Calculated properties

We ran HSE06 on the PtSSn(100) surface in No. 29 (film 9.2 angstroms in thickness) (remark: doubtful: the k-points may have missed a band edge, or a crossing of bands) and found that its calculated smallest valence-to-conduction band gap at the same k-point is 0.787 eV.

When the (010) surface of YRhGa in Pnma (6.4 Å film) is calculated with PBEsol, the surface energy per unit area is 1.5 J/m^2.

When the LaNi₄Si₂(101) surface in No. 140 (film 12.8 angstroms in thickness) is calculated with HSE06, the work function Φ is 3.5 eV.

We ran PBEsol on the point defect Cu_Ir⁰ in Cu₇Ir in No. 225 (32-atom supercell, Cu-rich conditions) and found that its ΔE_f is 0.1 eV.